cubic InAgMg [F4̄3m, #216] by DFT-LDA (remark: without LO-TO splitting) => highest Γ-point phonon frequency 206 cm^-1
monoclinic Zn₃Ca₂Se₃TeS [Cm, #8] by hybrid DFT (HSE06) => volume 26.0 Å³ per atom
tetragonal NaCsO [P4/nmm, #129] by hybrid DFT (HSE06) => calculated E_g^dir 2.607 eV
tetragonal GaCu₂SbSe₄ [I4̄2m, #121] by DFT (r2SCAN) => volume 24.3 Å³ per atom
Ba2CdF6 [P-3m1], on the lattice of Ba2MgF6 by r2SCAN+D4 => lowest optical phonon frequency at Γ (imaginary shown as negative) -88.74 cm^-1, orientationally averaged electronic relative permittivity ε_r,∞ 2.684, static refractive index n(0) averaged over directions 1.638, n_e − n_o 0.010
B2 cobalt monoaluminide, +2% biaxial strain in the (111) plane by DFT (r2SCAN) => volume 11.6 Å³ per atom
rhombohedral MgNaP [R3̄m, #166], on the lattice of NaMgAs by hybrid DFT (HSE06) => calculated E_g 2.06 eV
rhombohedral AgNS₃ [R3m, #160] by DFT (PBEsol) => volume 18.7 Å³ per atom
orthorhombic OsOI₂ [Immm, #71] by HSE06+D3(BJ) => electronic DOS in a window of about ±0.2 eV centered on the Fermi energy 0.234 states/eV per atom, average Fermi velocity 8.175 10⁵ m/s
monoclinic ScBi₂O₄F [C2/m, #12] by r2SCAN+D3(BJ)-ATM => volume 13.5 Å³ per atom
orthorhombic InMgZr₂ [Pmmm, #47] by HISS => compression modulus 89 GPa
orthorhombic ordered ZnS₀.₂₅Se₀.₂₅Te₀.₅ [Pmm2, #25] by PET-MAD-S 1.6 (machine-learned potential) => volume 20.5 Å³ per atom
half-Heusler IrTiAs, -1% biaxial strain in the (001) plane by DFT (r2SCAN) => calculated E_g^dir 1.157 eV
tetragonal ZnZrSc₂ [P4/mmm, #123] by PET-MAD-S 1.6 (machine-learned potential) (remark: without LO-TO splitting) => highest Γ-point phonon frequency 192 cm^-1
cubic AlTiIrW [F4̄3m, #216] by MACE-MPA-0 (machine-learned potential) => compression modulus 220 GPa
MgY2HfO6 [R-3], on the lattice of MgLa2HfO6 by HSEsol => lowest optical phonon frequency at Γ (imaginary shown as negative) 130.4 cm^-1
tetragonal Ti₂Ge [P4/nmm, #129] by rev-vdW-DF2 => volume 16.1 Å³ per atom
tetragonal Au₃CuAg₄As₄ [I4̄2m, #121] by MACE-MPA-0 (machine-learned potential) => elastic stiffness coefficient c11 84.67 GPa, elastic stiffness coefficient c12 68.51 GPa, elastic stiffness coefficient c13 80.53 GPa, elastic stiffness coefficient c33 128.5 GPa, elastic stiffness coefficient c44 -1.22 GPa
trigonal dititanium nitride [P3̄m1, #164], on the lattice of Hf2N by HSEsol (remark: without LO-TO splitting) => highest Γ-point phonon frequency 462 cm^-1
cubic InLaF₆ [Fm3̄m, #225], +1% biaxial strain in the (001) plane by vdW-DF3-opt1 => elastic strain energy 2.560 meV/atom, avg. in-plane stress (+ = tension) 1.909 GPa
layered perovskite dirubidium manganese tetrafluoride by DFT (PBEsol) => volume 17.4 Å³ per atom
trigonal Nb₃Ta₂TiN₆ [P3m1, #156] by DFT (r2SCAN) => phonon resistivity ρ_ph perpendicular to c at T = 300 K 38.67 μΩ·cm, c-axis electron-phonon resistivity at 300 K 202.0 μΩ·cm, electron-phonon coupling strength λ 0.397, electron mean free path at 300 K 11.48 nm
monoclinic TaVGe₄ [C2/m, #12] by PET-OMAD-S (machine-learned potential) => volume 15.1 Å³ per atom
monoclinic TaLaCa₂O₆ [P2₁/c, #14] by MACE-MPA-0+D3(BJ) (machine-learned potential) (remark: without LO-TO splitting) => highest Γ-point phonon frequency 747 cm^-1
tetragonal AlCuRu₂ [P4mm, #99], on the lattice of Ag2CuAl by DFT (r2SCAN) => electronic DOS in a window of about ±0.2 eV centered on the Fermi energy 0.588 states/eV per atom, average Fermi velocity 1.954 10⁵ m/s, directionally averaged bare plasma frequency 2.441 eV, bare in-plane plasma frequency ω_p,ab 2.665 eV, unscreened plasma frequency along c 1.916 eV, direction-averaged ρλ 37.05 10⁻¹⁶ Ω m²
trigonal Pt₂TaS₂Se₄ [P3m1, #156] by r2SCAN+rVV10 => volume 21.4 Å³ per atom
TiIrRhIn [I-4m2], +0.5% biaxial strain in the (001) plane by DFT-LDA => electronic DOS in a window of about ±0.2 eV centered on the Fermi energy 0.300 states/eV per atom, average Fermi velocity 6.215 10⁵ m/s, elastic strain energy 0.516 meV/atom, avg. in-plane stress (+ = tension) 1.359 GPa
monoclinic Y₄SbP₂Se [P2/m, #10] by r2SCAN+D3(BJ) => electronic DOS in a window of about ±0.2 eV centered on the Fermi energy 0.239 states/eV per atom
triclinic Cd₅MgS₄Te₂ [P1, #1] by PET-MAD-S 1.6 (machine-learned potential) => volume 27.9 Å³ per atom
trigonal Al₂RhNi [P3m1, #156] by hybrid DFT (HSE06) => electronic DOS in a window of about ±0.2 eV centered on the Fermi energy 0.413 states/eV per atom, average Fermi velocity 5.468 10⁵ m/s, Hill shear modulus 60.20 GPa, Hill Young's modulus E_H 158.3 GPa, elastic stiffness coefficient c11 220.6 GPa, elastic stiffness coefficient c12 91.82 GPa
NiGe [P6/mmm] by r2SCAN+SOC (remark: doubtful: it includes the strain energy of another functional's geometry) => energy difference ΔE with respect to the Pnma phase 95.66 meV/atom
tetragonal ordered Mg₀.₆₂₅Cd₀.₁₂₅Zn₀.₂₅O [P4/mmm, #123], at 5 GPa by DFT (PBEsol) => lowest optical phonon frequency at Γ (imaginary shown as negative) 72.40 cm^-1